Calculated properties

Compound	Symmetry	System	Theory	Remark	Result
NiAl	Pm-3m, no. 221	1/2[1-11](110) slip	LDA on r²SCAN geometries	not checked against measurements	unstable stacking fault energy (relaxed only along the normal) 931 mJ/m²; fault energy after the whole slip (relaxed only along the normal) 830 mJ/m²
TiO2	P42/mnm, no. 136	slip along [001] on the (010) plane, slip between atomic layers separated by 0.90 Å	DFT-r2SCAN	not checked against measurements; the crystal is soft or unstable, so it depends on the cell's height	unstable stacking fault energy (relaxed only along the normal) 1888 mJ/m²; fraction of the slip at the energy's maximum (relaxed only along the normal) 0.5; greatest restoring stress (relaxed only along the normal) 20.37 GPa
AlN	P63mc, no. 186	1/3[-12-10](10-10) slip, slip between atomic layers separated by 1.79 Å	HSE06 on r²SCAN geometries	not checked against measurements	unstable stacking fault energy (relaxed only along the normal) 2760 mJ/m²
Ag	Fm-3m, no. 225	1/2[1-10](111) slip	RPBE on r²SCAN geometries	not checked against measurements	unstable stacking fault energy (also relaxed sideways) 83.8 mJ/m²
CdTe	F-43m, no. 216	1/6[11-2](111) slip, slip between the closely spaced atomic planes (glide set)	DFT-r2SCAN	not checked against measurements	unstable stacking fault energy (relaxed only along the normal) 503 mJ/m²; fraction of the slip at the energy's maximum (relaxed only along the normal) 0.5; greatest restoring stress (relaxed only along the normal) 6.31 GPa; fault energy after the whole slip (relaxed only along the normal) 10.9 mJ/m²
Au	Fm-3m	slip by 1/2[1-10] on (111)	RPBE on r²SCAN geometries	not checked against measurements	unstable stacking fault energy (relaxed only along the normal) 197 mJ/m²
GaAs	F-43m, no. 216	1/6[11-2](111) slip, glide set, ε_∥ = −2% (biaxial, in the slip plane, tension positive)	DFT-r2SCAN	not checked against measurements	unstable stacking fault energy (relaxed only along the normal) 1436 mJ/m²; fraction of the slip at the energy's maximum (relaxed only along the normal) 0.5; greatest restoring stress (relaxed only along the normal) 20.83 GPa; fault energy after the whole slip (relaxed only along the normal) 39.0 mJ/m²
Cu3Au	Pm-3m, no. 221	1/2[1-10](111) slip, slip between atomic layers separated by 2.16 Å	DFT-r2SCAN	not checked against measurements	unstable stacking fault energy (also relaxed sideways) 295 mJ/m²; fraction of the slip at the energy's maximum (also relaxed sideways) 0.73